Computed values

CsCl-type CoGa by HSE => formation enthalpy -0.06 eV per atom [lab value: formation enthalpy = -71 kJ/mol, or -0.37 eV/atom (B2)]
Sc4Zn3CdSn4 (Imm2) by r²SCAN => formation enthalpy -0.43 eV per atom
CaMgGa2 (Fm-3m) by SevenNet-l3i5 (machine-learned potential) => formation enthalpy -0.36 eV per atom
CrCo2Ni2 (C2/m) by rVV10 (remark: doubtful: it includes the strain energy of another functional's geometry) => formation enthalpy 0.05 eV per atom
Hf2Te (I4/mmm) by MS2 => formation enthalpy -0.41 eV per atom
SrMg4S5 (C2/m) by DFT-LDA (remark: doubtful: it includes the strain energy of another functional's geometry) => formation enthalpy -1.68 eV per atom
Mg3CuNi2In3 (P-62m) by r²SCAN => formation enthalpy -0.10 eV per atom
Ca2Zn3Al (Cm) by r²SCAN+SOC => formation enthalpy -0.33 eV per atom
SrSiN2 (I-42d) by PET-MAD-S 1.6 (machine-learned potential) => formation enthalpy -1.37 eV per atom
Li5InO4 (C2/m) by r²SCAN+D3(BJ)-ATM (remark: doubtful: it includes the strain energy of another functional's geometry) => formation enthalpy -1.92 eV per atom
K2PdO2 (Cmc21) by MACE-MPA-0 (machine-learned potential) => formation enthalpy -1.13 eV per atom
CaLaPt4 (Immm) by r²SCAN+SOC => formation enthalpy -0.95 eV per atom
BeCuF4 (P21/c) by r²SCAN => formation enthalpy -2.49 eV per atom
KNaTl2Br4 (P2/m) by WC (remark: doubtful: it includes the strain energy of another functional's geometry) => formation enthalpy -1.29 eV per atom
Tl2AsBi (I-42d) by PET-OMAD-S (machine-learned potential) => formation enthalpy 0.21 eV per atom
Sr2PtAl (R3m) by HSE => formation enthalpy -0.70 eV per atom